DFT results

Compound  Symmetry  System  Functional  Electron affinity [eV]
Ca2Si2As3Br3  Cm, No. 8  (010) slab, 4.1 Å film  DFT (PBEsol)  3.47